HSE06 on r2SCAN geometries gives an O atom (bonded to 3 In and 1 Zn; 2.49 Å from the defect) at an O vacancy with one H 4.2 Å away (charge -1; as H on metal; the missing O was bonded to 1 In and 2 Ga; the metals nearest to the vacant site are Zn at 1.7 Å, In at 1.8 Å, In at 2.3 Å, In at 2.4 Å and Ga at 3.5 Å) in amorphous In-Ga-Zn oxide (In:Ga:Zn = 4:1:1) (remark: such values missed their lab check; a learned potential made the glass; metals trap two of the electrons, and in HSE06 such forms are almost never as stable as charge +1) a C_Q(¹⁷O) of 1.84 MHz. LAK on r2SCAN geometries predicts that a Zn atom (bonded to 4 O; 3.14 Å from the defect) at interstitial H (charge -1; as a hydroxyl; nearest metals Zn at 2.5 Å, Zn at 2.7 Å, Zn at 2.8 Å, Zn at 2.8 Å and Ga at 3.0 Å) in In-Ga-Zn oxide (amorphous, 1:1:4 metal atomic ratio) (remark: such values missed their lab check; a learned potential made the glass; metals trap two of the electrons, and in HSE06 such forms are almost never as stable as charge +1; the sign means little, as η is near 1) has a ⁶⁷Zn quadrupolar coupling constant C_Q of -13.4 MHz. PBEsol ΔSCF on HSE06 geometries gives an O atom (bonded to 3 Al at 1.83 to 1.93 Å; 4.7 Å from the defect's centre; 4.0 Å into the amorphous Al2O3 from the interface) at an O vacancy (charge +2; 0.4 Å into the amorphous Al2O3 from the interface) in a stack of amorphous Al2O3 on amorphous In3GaZn2O8 (remark: atoms' shifts narrowly missed their lab check; one small model of the interface; includes a wider rearrangement of the stack; not converged with the cell's size) an O 1s binding energy shift with respect to the same atom without the defect of 1.39 eV and an O 1s core-level shift in the initial-state approximation, with respect to the same atom in the absence of the defect of 1.40 eV. r2SCAN on r2SCAN+rVV10 geometries predicts that reacted SiMe3Cl (split into C3H9Si (on O) and Cl (on Al)) on hydroxylated α-Al2O3(1-102), with 4.1 terminal OH and 4.1 bridging OH per nm² (coverage 0.82 per nm²) (remark: other products may be lower) has an adsorbate-induced vacuum level shift relative to the adsorbate-free surface of -0.19 eV. r2SCAN+rVV10 predicts that the reaction O-H* + Si2Cl6 → O-Si(SiCl3)Cl2* + HCl (first ligand exchange; SiCl3 = trichlorosilyl) on dried amorphous SiO2, with strained, exposed Si and 1.4 free OH per nm² (cell area 1.45 nm²) (remark: may bind too strongly, as part of the slab is held; one patch of a glass that a learned potential made) has a ZPE(TS) − ZPE(adsorbed reactants) of -0.03 eV and a ΔE_ZPE for reactant adsorption before reaction of 0.02 eV. optB88-vdW//rev-vdW-DF2 predicts that the reaction CoCp2* → Co(cyclo[CCHCHCHCH])(Cp)* + H* on Co/Si-terminated CoSi(100) precovered with 6.4 Cl per nm² (supercell area of 1.56 nm²) (remark: the same calculation in rev-vdW-DF2 missed its lab check on clean surfaces' barriers; includes a transfer of charge that depends on the cell, and is probably overstated) has an activation energy from the adsorbed reactant of 0.83 eV. B3LYP-D4/C-PCM predicts that the first saddle point along the reaction coordinate for Si–O cleavage by HF2⁻ in water (SiO2 modeled as a Si(OSiH3)F2-OSiH3 cluster) (1 further explicit water, etchant at 1 mol/L, associative path; at this point: Si-F forms) has a Si–O distance to the leaving group of 1.612 Å, an abs(ν_imag) of 152 cm-1, a forming Si–F bond distance of 2.280 Å and a ∠(forming bond, bond to LG) of 81 °. HSE06 on r2SCAN geometries gives a Zn atom (bonded to 4 O; to 5 O without the defect; 3.28 Å from the defect) at interstitial H (charge -1; as a hydroxyl; nearest metals Zn at 2.4 Å, Zn at 2.7 Å, Zn at 2.7 Å, In at 2.8 Å and In at 2.9 Å) in amorphous In-Zn oxide (In:Zn = 1:3) (remark: such values missed their lab check; a learned potential made the glass; it may ionize in a larger cell; metals trap two of the electrons, and in HSE06 such forms are almost never as stable as charge +1; includes a lasting rearrangement of the glass) a ⁶⁷Zn quadrupolar coupling constant C_Q of -21.8 MHz. r2SCAN on r2SCAN+rVV10 geometries predicts that the reaction Mg-O + HF → Mg-F + H-O of one molecule with one Mg-O bond in amorphous CaMgSi2O6 (mean over 3 typical bonds) (remark: the same calculation in r2SCAN+rVV10 missed its lab check on reaction energies; a learned potential made the glass; the search is unsure in glasses with a metal; many such bonds gave no path; at some sites the attacked bond doesn't fully break) has a reaction energy relative to the gas-phase molecule and the pristine glass (negative = exothermic) of -0.42 eV. HSE06 ΔSCF on r2SCAN+rVV10 geometries predicts that a Hf atom (bonded to 4 N, and to 2 F of the surface) of intact adsorbed Hf(NMe2)4 on F/AlN(0001) at θ = 0.75 F per surface Al (adsorption density 1.00 nm⁻²) (remark: its lab check passed, but had no case like this; the slab has an unscreened polarization field; partly dissociated, with a bond stretched by over 18%; the slab's own field lowers the top's lines by roughly 0.55 eV against the substrate's; its calibration, in a metal, may not carry over; a bond of the surface opens; less sure for a transition metal in a compound) has a BE(Hf 4f7/2) relative to E_vac of the surface prior to adsorption (single-line experimental calibration) of 22.26 eV. PBEsol with a finer k-mesh on r2SCAN+rVV10 geometries gives a short-circuited TiC(110)/Hf0.5Zr0.5O2(001)/TiC(110) capacitor with a ferroelectric Pca2_1 film (8 cation planes thick, ordered alloy, rock-salt TiC strained to fit the film, single domain, polarization counted from cubic fluorite) (remark: the same calculation in r2SCAN+rVV10 missed its lab check; an electrode reconstructed; an interface reacted; includes any change in the interface's bonding) an electron barrier change ΔΦn upon polarization switching (away from the electrode minus toward it) of 0.51 eV. G0W0 from r2SCAN + r2SCAN relaxation energies gives W in an interstitial position in orthorhombic Si2CN4 (silicon carbodiimide nitride) (space group Aea2) (remark: a lower state may be missing; spin-orbit coupling matters here, and is left out; less sure for a partly filled d or f shell; an unsure finite-size correction; the carriers may be the host's own; a charge may not be stable; the host's gap may be too narrow; not converged with the cell's size; not checked against measurements) an E(2+/3+) - E_VBM of 0.78 eV and an E(3−/−) - E_VBM of 5.68 eV.